Bi$_{2}$Ni$_{2}$Sr$_{3}$BaO$_{12}$ (#115) / GGA-PBEsol (remark: doubtful: the cell and its end members may not have kept one structure) / mixing energy relative to Ba$_{2}$NiBiO$_{6}$ and Sr$_{2}$NiBiO$_{6}$ in the Fm$\bar{3}$m structure: 0.697 meV per atom